Computed values

* Bi2MgCaSr (Cmc21): r²SCAN+rVV10 and r²SCAN mean longitudinal polar phonon 17 meV
* HfCu4S4 (I-42m), hole carriers: HSE06 + SOC Seebeck coefficient at 900 K (doping 1e+18 per cm³) 851 μV/K, Seebeck coefficient at 900 K (doping 1e+19 per cm³) 653 μV/K, Seebeck coefficient at 900 K (doping 1e+20 per cm³) 455 μV/K, Seebeck coefficient at 900 K (doping 1e+21 per cm³) 258 μV/K
* Nowotny–Juza CdLiAs: HSE06 hybrid DFT electronic permittivity 10.8, refractive index 3.28, birefringence 0.000, reflectance below the gap 0.284, electronic polarisability 11.3 Å³ per formula unit
* CuSO4 (C2/c), at a temperature of 600 K: r2SCAN meta-GGA median free path (heat carriers) 11 nm, median speed (heat carriers) 2.9 km/s, median lifetime (heat carriers) 3.8 ps